Computed values

Task: estimate the r2SCAN result for cubic Nb$_{6}$WSn (space group Pm-3, no. 200).
Answer: shear modulus G 82.8 GPa, E 217 GPa, Poisson's ratio (μ) 0.31, mass density 9.84 g cm⁻³, hydrostatic bulk modulus 189 GPa and universal anisotropy index (5G_V/G$_{R}$ + K$_{V}$/K$_{R}$ − 6) 0.27

Task: estimate the r2SCAN result for orthorhombic PtCu$_{2}$Au (space group Pmmm, no. 47).
Answer: shear modulus G 56.0 GPa, E 152 GPa, Poisson's ratio (μ) 0.36, mass density 15.4 g cm⁻³, hydrostatic bulk modulus 182 GPa and universal anisotropy index (5G_V/G$_{R}$ + K$_{V}$/K$_{R}$ − 6) 1.5

Task: estimate the r2SCAN result for tetragonal Sr$_{4}$YZn$_{5}$ (space group P4/mmm, no. 123).
Answer: shear modulus G 21.2 GPa, E 52.4 GPa, Poisson's ratio (μ) 0.24, mass density 4.60 g cm⁻³, hydrostatic bulk modulus 33.0 GPa and universal anisotropy index (5G_V/G$_{R}$ + K$_{V}$/K$_{R}$ − 6) 0.23

Q: What does r2SCAN+U give for orthorhombic AgNiAuO$_{4}$ (space group Imma, no. 74)?
A: The shear modulus G is 26.4 GPa, the E is 74.4 GPa, the Poisson's ratio (μ) is 0.41, the mass density is 8.19 g cm⁻³, the hydrostatic bulk modulus is 133 GPa and the universal anisotropy index (5G_V/G$_{R}$ + K$_{V}$/K$_{R}$ − 6) is 1.3.

Q: What does r2SCAN+U give for monoclinic CoFeP$_{4}$O$_{12}$ (space group C2/c, no. 15)?
A: The shear modulus G is 31.5 GPa, the E is 81.6 GPa, the Poisson's ratio (μ) is 0.30, the mass density is 3.30 g cm⁻³, the hydrostatic bulk modulus is 63.6 GPa and the universal anisotropy index (5G_V/G$_{R}$ + K$_{V}$/K$_{R}$ − 6) is 0.35.

Q: What does r2SCAN give for tetragonal Co$_{4}$Ir (space group I4/m, no. 87)?
A: The shear modulus G is 102 GPa, the E is 265 GPa, the Poisson's ratio (μ) is 0.30, the mass density is 12.1 g cm⁻³, the hydrostatic bulk modulus is 218 GPa and the universal anisotropy index (5G_V/G$_{R}$ + K$_{V}$/K$_{R}$ − 6) is 1.2.

Task: estimate the r2SCAN+U result for cubic LaCu$_{3}$Co$_{4}$O$_{12}$ (space group Im-3, no. 204).
Answer: shear modulus G 133 GPa, E 337 GPa, Poisson's ratio (μ) 0.27, mass density 6.87 g cm⁻³, hydrostatic bulk modulus 240 GPa and universal anisotropy index (5G_V/G$_{R}$ + K$_{V}$/K$_{R}$ − 6) 0.12

Task: estimate the r2SCAN result for Ba2ScO4 (space group I4/mmm).
Answer: shear modulus G 45.1 GPa, E 117 GPa, Poisson's ratio (μ) 0.30, mass density 5.48 g cm⁻³, hydrostatic bulk modulus 96.0 GPa and universal anisotropy index (5G_V/G$_{R}$ + K$_{V}$/K$_{R}$ − 6) 0.41